DFT results

## ZrRhIn (#189)
r²SCAN results
r2SCAN logarithmically averaged phonon energy ħω_log: 8.4 meV
r2SCAN London penetration depth λ$_{L}$ in the clean limit: 109 nm
clean-limit coherence length (r2SCAN): 27 nm
spread of SC gap Δ(k) over the FS, r2SCAN: 54 %
r2SCAN-calculated λ × mean-squared phonon energy: 158 meV²

## CsTa6S8 (#174)
r²SCAN results
r2SCAN logarithmically averaged phonon energy ħω_log: 10.2 meV
r2SCAN London penetration depth λ$_{L}$ in the clean limit: 105 nm
clean-limit coherence length (r2SCAN): 589 nm
spread of SC gap Δ(k) over the FS, r2SCAN: 93 %
r2SCAN-calculated λ × mean-squared phonon energy: 99 meV²

## YTh3C2As2 (R-3m)
r²SCAN results
r2SCAN logarithmically averaged phonon energy ħω_log: 19.8 meV
r2SCAN London penetration depth λ$_{L}$ in the clean limit: 91 nm
clean-limit coherence length (r2SCAN): 797 nm
r2SCAN-calculated λ × mean-squared phonon energy: 319 meV²

## InSnBi$_{2}$ (#115)
r²SCAN results
r2SCAN logarithmically averaged phonon energy ħω_log: 5.7 meV
r2SCAN London penetration depth λ$_{L}$ in the clean limit: 59 nm
clean-limit coherence length (r2SCAN): 6451 nm
r2SCAN-calculated λ × mean-squared phonon energy: 28 meV²

## Ca$_{3}$YTe$_{4}$ (#123)
r²SCAN results
r2SCAN logarithmically averaged phonon energy ħω_log: 10.5 meV
r2SCAN-calculated λ × mean-squared phonon energy: 47 meV²

## InSbTe (P-3m1)
r²SCAN results
r2SCAN logarithmically averaged phonon energy ħω_log: 7.7 meV
r2SCAN London penetration depth λ$_{L}$ in the clean limit: 53 nm
clean-limit coherence length (r2SCAN): 134 nm
spread of SC gap Δ(k) over the FS, r2SCAN: 20 %
r2SCAN-calculated λ × mean-squared phonon energy: 74 meV²

## Tb3Al (Pm-3m)
r²SCAN results
r2SCAN logarithmically averaged phonon energy ħω_log: 9.6 meV
r2SCAN London penetration depth λ$_{L}$ in the clean limit: 67 nm
clean-limit coherence length (r2SCAN): 67 nm
spread of SC gap Δ(k) over the FS, r2SCAN: 41 %
r2SCAN-calculated λ × mean-squared phonon energy: 100 meV²

## Tb$_{4}$Sc$_{3}$Se$_{7}$ (#166)
r²SCAN results
r2SCAN logarithmically averaged phonon energy ħω_log: 9.7 meV
London magnetic penetration depth of the defect-free crystal: 50 nm
clean-limit coherence length (r2SCAN): 67 nm
spread of SC gap Δ(k) over the FS, r2SCAN: 63 %
r2SCAN-calculated λ × mean-squared phonon energy: 153 meV²

## Sc6O5N (P-3m1)
r²SCAN results
r2SCAN logarithmically averaged phonon energy ħω_log: 18.6 meV
r2SCAN London penetration depth λ$_{L}$ in the clean limit: 52 nm
clean-limit coherence length (r2SCAN): 27 nm
spread of SC gap Δ(k) over the FS, r2SCAN: 57 %
r2SCAN-calculated λ × mean-squared phonon energy: 818 meV²
defect-free depairing current density j$_{dp}$: 142 MA/cm²

## HfTa$_{2}$Nb$_{5}$ (#123)
r²SCAN results
r2SCAN logarithmically averaged phonon energy ħω_log: 11.1 meV
r2SCAN London penetration depth λ$_{L}$ in the clean limit: 44 nm
clean-limit coherence length (r2SCAN): 13 nm
spread of SC gap Δ(k) over the FS, r2SCAN: 17 %
r2SCAN-calculated λ × mean-squared phonon energy: 316 meV²
defect-free depairing current density j$_{dp}$: 423 MA/cm²

## ZrTiNb$_{3}$In (#99)
r²SCAN results
r2SCAN logarithmically averaged phonon energy ħω_log: 13.4 meV
r2SCAN London penetration depth λ$_{L}$ in the clean limit: 57 nm
ξ$_{0}$ (clean limit): 22 nm
spread of SC gap Δ(k) over the FS, r2SCAN: 30 %
r2SCAN-calculated λ × mean-squared phonon energy: 292 meV²

## ScZrN$_{2}$ (#123)
r²SCAN results
r2SCAN logarithmically averaged phonon energy ħω_log: 34.5 meV
r2SCAN London penetration depth λ$_{L}$ in the clean limit: 41 nm
clean-limit coherence length (r2SCAN): 212 nm
spread of SC gap Δ(k) over the FS, r2SCAN: 144 %
r2SCAN-calculated λ × mean-squared phonon energy: 988 meV²

## ScHf$_{3}$N$_{4}$ (#166)
r²SCAN results
r2SCAN logarithmically averaged phonon energy ħω_log: 26.6 meV
r2SCAN London penetration depth λ$_{L}$ in the clean limit: 35 nm
clean-limit coherence length (r2SCAN): 103 nm
spread of SC gap Δ(k) over the FS, r2SCAN: 53 %
r2SCAN-calculated λ × mean-squared phonon energy: 1096 meV²

## YZrAl$_{6}$ (#123)
r²SCAN results
r2SCAN logarithmically averaged phonon energy ħω_log: 24.2 meV
r2SCAN-calculated λ × mean-squared phonon energy: 226 meV²

## Zr$_{2}$Nb$_{5}$Pb (#123)
r²SCAN results
r2SCAN logarithmically averaged phonon energy ħω_log: 11.5 meV
r2SCAN London penetration depth λ$_{L}$ in the clean limit: 55 nm
clean-limit coherence length (r2SCAN): 32 nm
spread of SC gap Δ(k) over the FS, r2SCAN: 54 %
r2SCAN-calculated λ × mean-squared phonon energy: 243 meV²
defect-free depairing current density j$_{dp}$: 104 MA/cm²

## Hf$_{2}$Nb$_{2}$In (#129)
r²SCAN results
r2SCAN logarithmically averaged phonon energy ħω_log: 11.7 meV
r2SCAN London penetration depth λ$_{L}$ in the clean limit: 62 nm
clean-limit coherence length (r2SCAN): 31 nm
spread of SC gap Δ(k) over the FS, r2SCAN: 58 %
r2SCAN-calculated λ × mean-squared phonon energy: 236 meV²

## ZrTc4Ge3 (Im-3m)
r²SCAN results
r2SCAN logarithmically averaged phonon energy ħω_log: 16.2 meV
London magnetic penetration depth of the defect-free crystal: 45 nm
clean-limit coherence length (r2SCAN): 506 nm
spread of SC gap Δ(k) over the FS, r2SCAN: 60 %
r2SCAN-calculated λ × mean-squared phonon energy: 150 meV²

## Nb$_{2}$V$_{3}$Ge (#194)
r²SCAN results
r2SCAN logarithmically averaged phonon energy ħω_log: 17.7 meV
r2SCAN London penetration depth λ$_{L}$ in the clean limit: 79 nm
clean-limit coherence length (r2SCAN): 16 nm
spread of SC gap Δ(k) over the FS, r2SCAN: 42 %
r2SCAN-calculated λ × mean-squared phonon energy: 423 meV²

## YSc$_{2}$Se$_{3}$ (#164)
r²SCAN results
r2SCAN logarithmically averaged phonon energy ħω_log: 9.7 meV
r2SCAN London penetration depth λ$_{L}$ in the clean limit: 52 nm
clean-limit coherence length (r2SCAN): 42 nm
spread of SC gap Δ(k) over the FS, r2SCAN: 58 %
r2SCAN-calculated λ × mean-squared phonon energy: 185 meV²